Calculated properties

bare Cu(100), ordered monolayer of the thiol C4H10S (R-SH → RS* + ½ H2, R = butyl), 3.94 molecules per nm², 1 per cell by BEEF-vdW on rev-vdW-DF2 geometries (remark: this kind of calculation missed its lab check; without the metal adatoms that real thiolates bind; such changes were mostly too negative) → coating-induced work function change -1.46 eV
bare α-Al2O3(0001), ordered monolayer of the sulfonic acid C4H10O3S (R-SO3H → RSO3* + H*, R = butyl, H* on a surface anion), 2.56 molecules per nm², 1 per cell by optB88-vdW on rev-vdW-DF2 geometries (remark: this kind of calculation missed its lab check; such changes were mostly too negative) → coating-induced vacuum level shift without band bending 0.10 eV